Calculations on Sb substituting for Se in KBiSeTe [R3m] (1 in 7) with PET-OMat-S (machine-learned potential) yield a substitutional energy of 1.9 eV.
With HSE, we obtain for a platinum atom occupying a niobium lattice site (11-fold site) in Nb5Si3 [Fmmm] (sublattice concentration 1/20) (remark: doubtful) a substitutional energy of 1.3 eV.
With GGA-PBEsol, we obtain for a cadmium atom occupying a cobalt lattice site in TiCoSi [P-62m] (sublattice concentration 1/9) a substitutional energy of 2.3 eV.
Calculations on S substituting for N (site 3 of 3) in Ti2Nb2CN3 [P4mm] (1 in 12) with LDA (remark: doubtful: it includes the strain energy of another functional's geometry) yield a substitutional energy of 3.8 eV.
Calculations on a selenium atom occupying a carbon lattice site (next to 6 Ta) in Ta2Nb3C2N3 [P3m1] (sublattice concentration 1/8) with r²SCAN+SOC yield a substitutional energy of 1.6 eV.
Calculations on a titanium atom occupying an iridium lattice site (site 1 of 2) in NbIr [Pmma] (sublattice concentration 1/12) with HSE yield a substitutional energy of 1.4 eV.
Calculations on a germanium atom occupying a gallium lattice site in NaGaTe2 [I-42d] (sublattice concentration 1/8) with optB88-vdW (remark: doubtful: it includes the strain energy of another functional's geometry) yield a substitutional energy of 1.3 eV.
With r²SCAN, we obtain for an indium atom occupying an aluminum lattice site (5-fold site) in CaPt4Al6 [P-6m2] (sublattice concentration 1/18) a substitutional energy of 1.1 eV.
Calculations on an iodine atom occupying a chlorine lattice site (6-fold site) in Cs2ScCl5 [P4/mmm] (sublattice concentration 1/20) with HSE (remark: doubtful: it includes the strain energy of another functional's geometry) yield a substitutional energy of 1.5 eV.
With SevenNet-0 (machine-learned potential), we obtain for a selenium atom occupying a nitrogen lattice site in Li8N2Te [I4_1md] (sublattice concentration 1/8) a substitutional energy of -1.4 eV.
With PET-OMat-S (machine-learned potential), we obtain for a palladium atom occupying a nickel lattice site (next to 4 Co and 8 Ni) in CoNi6Cu [P4/mmm] (sublattice concentration 1/24) a substitutional energy of 0.3 eV.
With MACE-MPA-0 (machine-learned potential), we obtain for a calcium atom occupying a gadolinium lattice site in Mg3Gd [Fm-3m] (sublattice concentration 1/8) (remark: not the ground state) a substitutional energy of 0.1 eV.
Calculations on a gallium atom occupying a tin lattice site in a sheet of InSnTe (sublattice concentration 1/8) with MACE-MPA-0 (machine-learned potential) yield a substitutional energy of 0.0 eV.
Calculations on a lead atom occupying a gallium lattice site (10-fold site) in ScPdGa4 [P2_1/m] (sublattice concentration 1/16) with r²SCAN yield a substitutional energy of 0.9 eV.
With GGA-PBEsol, we obtain for a niobium atom occupying a tantalum lattice site in beta-Li3TaO4 (sublattice concentration 1/4) a substitutional energy of 0.6 eV.
With r²SCAN, we obtain for a titanium atom occupying a niobium lattice site in NbSi2 [P3_112] (sublattice concentration 1/9) a substitutional energy of 0.0 eV.